Within G0W0@r²SCAN, mullite-type Al₅O₆(BO₃) is found to have a one-shot GW band gap of 8.35 eV.

When Bi2Te3 (R-3m) is measured, the band gap is 0.13 eV (298 K). α-bismuth(III) telluride was studied in G0W0@r²SCAN, where its one-shot GW band gap equals 0.89 eV.